reaction IrH(PF3)4(g) + 9/4 O2(g) → Ir(s) + 4 POF3(g) + 1/2 H2O(g) by RPBE//rev-vdW-DF2 (remark: this method missed its lab check, putting depositions too far uphill) -> electronic reaction energy -9.75 eV, reaction free energy with each gas at 1 bar (200 °C) -10.36 eV, reaction free energy with each gas at 1 bar (300 °C) -10.49 eV, reaction free energy with each gas at 1 bar (400 °C) -10.62 eV
formation of Cu(SiH2Cl)ClI from CuI and SiH2Cl2 by gas-phase oxidative addition by transition-state theory with Eckart tunneling on ωB97M-V//ωB97X-D3(BJ) (remark: this method missed its lab check on rates; needs a change of spin, so may be far slower; may be far slower at low pressure; a path in another spin may be far faster) -> log10 of the rate constant in cm³ molecule⁻¹ s⁻¹ (100 °C, triplet path, high-pressure limit) -43.9, log10 of the rate constant in cm³ molecule⁻¹ s⁻¹ (200 °C, triplet path, high-pressure limit) -37.3, log10 of the rate constant in cm³ molecule⁻¹ s⁻¹ (300 °C, triplet path, high-pressure limit) -33.0, log10 of the rate constant in cm³ molecule⁻¹ s⁻¹ (400 °C, triplet path, high-pressure limit) -29.9